Calculated properties

We ran r²SCAN on a neutral Pd-on-Pt antisite in BaPd<sub>8</sub>Pt<sub>4</sub> (No. 12) (26-atom supercell) and found that its average displacement of first-nearest-neighbor atoms away from the defect site is 0.006 Å and its largest displacement of a host atom is 0.024 Å.

When the (11-20) La<sub>2</sub>PtSe surface (No. 194) (thickness t = 8.2 Å) is calculated with GGA-PBEsol, the WF is 3.0 eV.

We ran PBEsol+DMFT on the (11-20) CoIr<sub>2</sub>Zn surface (No. 160) (thickness t = 6.7 Å) and found that its largest lasting magnetic moment of any d shell in the paramagnetic regime is 1.274 μB, its largest unscreened (instantaneous) d-shell local moment is 1.775 μB and its quasiparticle mass renormalization is 2.224.

When an atomically thin sheet of Br<sub>2</sub>ISc (No. 12) (1-layer) is calculated with rVV10, the E<sub>vac</sub> − E<sub>VBM</sub> is 6.8 eV.